{"formula": "Al2Hg3Se6", "sg": "R3", "xc": "DD-r2SCANH with spin-orbit coupling", "theoretical bandgap energy [eV]": 1.57}
{"formula": "CdHgTeS", "sg": "R3m", "case": "start: HSE06", "xc": "GW (G₀W₀@HSE06)", "theoretical bandgap energy [eV]": 0.50}
{"formula": "kesterite ZnCu2SiS4", "sg": "I-4", "xc": "r²SCAN", "theoretical bandgap energy [eV]": 2.06, "observed": "ZnCu2SiS4 (α, orthorhombic): band gap = 3.04 eV"}
{"formula": "NbGa3Hg8Cu4S16", "sg": "I-4", "xc": "HSE", "theoretical bandgap energy [eV]": 0.28}
{"formula": "Ni2HfGe", "sg": "Cmcm", "xc": "r²SCAN", "theoretical bandgap energy [eV]": 0.00}
{"formula": "SnCs2Te5", "sg": "I4/mcm", "xc": "HSE", "theoretical bandgap energy [eV]": 1.26}
{"formula": "WTl6O12", "sg": "R-3", "xc": "r²SCAN", "theoretical bandgap energy [eV]": 0.55}
{"formula": "CuZn2GaS4", "sg": "I-42m", "xc": "DD-r2SCANH with spin-orbit coupling", "theoretical bandgap energy [eV]": 2.92}